Simulation summary

GaAlBP3 in P3m1, external pressure of 16 GPa by PBEsol -> lowest optical phonon at the zone centre (negative if imaginary) 55.92 cm⁻¹, mean lattice thermal conductivity at 300 K 24.14 W/(m K), lattice thermal conductivity across the c axis at 300 K 30.14 W/(m K), lattice thermal conductivity along the c axis at 300 K 12.13 W/(m K), mean lattice thermal conductivity at 300 K with a single isotope of each element 24.68 W/(m K)